Calculated properties

PBE+D3 gives Hg2PBr (space group R3m) (remark: doubtful: it includes the strain energy of another functional's geometry) an enthalpy of formation of -0.14 eV per atom. PW91 gives Cs2TeI6 (space group Fm-3m) (remark: doubtful: it includes the strain energy of another functional's geometry) an enthalpy of formation of -0.98 eV per atom.